Computed values

Pd21Ge8 (space group I41/a, no. 88) was studied in r²SCAN, where its root-mean-square displacement of Pd along one axis at 0 K equals 0.040 Å and its root-mean-square displacement of Ge along one axis at 0 K equals 0.042 Å. Within r²SCAN, MgZnPdF6 (space group P-31c, no. 163) is found to have a root-mean-square displacement of Mg along one axis at 0 K of 0.051 Å, a root-mean-square displacement of Zn along one axis at 0 K of 0.043 Å, a root-mean-square displacement of Pd along one axis at 0 K of 0.035 Å and a root-mean-square displacement of F along one axis at 0 K of 0.061 Å. Within r²SCAN, calciborite (CaB2O4) (space group Pccn) is found to have a root-mean-square displacement of Ca along one axis at 0 K of 0.046 Å, a root-mean-square displacement of B along one axis at 0 K of 0.051 Å and a root-mean-square displacement of O along one axis at 0 K of 0.055 Å. KIn3Cr2O8(OH)6 (space group R-3m, no. 166) was studied in r²SCAN, where its root-mean-square displacement of K along one axis at 0 K equals 0.068 Å, its root-mean-square displacement of In along one axis at 0 K equals 0.037 Å, its root-mean-square displacement of Cr along one axis at 0 K equals 0.043 Å, its root-mean-square displacement of O along one axis at 0 K equals 0.066 Å and its root-mean-square displacement of H along one axis at 0 K equals 0.140 Å.